Task: estimate the PBEsol result for TiRu2 (Cmmm).
Answer: lowest zone-centre optic mode frequency (negative when imaginary) 105.3 cm^-1

Task: estimate the optPBE-vdW result for LaAuO<sub>2</sub> (R-3m, rhombohedral).
Answer: lowest zone-centre optic mode frequency (negative when imaginary) 79.76 cm^-1

Q: What does r²SCAN give for Ti2In (Cmcm) (-1.5% biaxial strain in the (001) plane)?
A: The lowest zone-centre optic mode frequency (negative when imaginary) is 23.00 cm^-1.

Q: What does HSEsol give for D022 VPt3 (I4/mmm) (+1.5% uniaxial strain along [110])?
A: The lowest zone-centre optic mode frequency (negative when imaginary) is 106.3 cm^-1.

Q: What does HSE06 give for BaMoBiO<sub>6</sub> (P312, trigonal)?
A: The lowest zone-centre optic mode frequency (negative when imaginary) is 44.60 cm^-1.

Task: estimate the HSE12s result for MgLa3O (Pm-3m).
Answer: lowest zone-centre optic mode frequency (negative when imaginary) 74.39 cm^-1

Q: What does LDA give for CaCu<sub>2</sub>Se<sub>2</sub> (P-3m1, trigonal)?
A: The lowest zone-centre optic mode frequency (negative when imaginary) is 54.68 cm^-1.

Task: estimate the HSE06 result for AuAg2Sn (P4/mmm).
Answer: lowest zone-centre optic mode frequency (negative when imaginary) 62.04 cm^-1

Q: What does r2SCAN+D3(BJ) give for BeTe (P-3m1, trigonal)?
A: The lowest zone-centre optic mode frequency (negative when imaginary) is 44.73 cm^-1.

Task: estimate the r²SCAN result for NaBi<sub>2</sub>TaO<sub>6</sub> (R3, rhombohedral) (under biaxial strain of +1.5% in the (10-10) plane).
Answer: lowest zone-centre optic mode frequency (negative when imaginary) 72.83 cm^-1, one-third of the trace of the high-frequency dielectric tensor 4.970 and polarization-averaged long-wavelength refractive index 2.229

Q: What does PBEsol give for HgIn<sub>2</sub>Se<sub>4</sub> (P-42m, tetragonal)?
A: The lowest zone-centre optic mode frequency (negative when imaginary) is 39.27 cm^-1.

Task: estimate the PBEsol result for AgAlO2 (Pna21).
Answer: lowest zone-centre optic mode frequency (negative when imaginary) 46.22 cm^-1

Q: What does HISS give for LaRhIn2 (Cmcm)?
A: The lowest zone-centre optic mode frequency (negative when imaginary) is 77.80 cm^-1.

Task: estimate the r²SCAN result for delafossite CuInO2 (R-3m) (+1.5% uniaxial strain along [11-20]).
Answer: lowest zone-centre optic mode frequency (negative when imaginary) 127.1 cm^-1

Q: What does PET-MAD-S 1.6 (machine-learned potential) give for CsRbCd<sub>2</sub>Sb<sub>2</sub> (P4mm, tetragonal)?
A: The lowest zone-centre optic mode frequency (negative when imaginary) is 47.07 cm^-1.

Task: estimate the MACE-MPA-0 (machine-learned potential) result for YBiO4 (I41/amd).
Answer: lowest zone-centre optic mode frequency (negative when imaginary) 10.28 cm^-1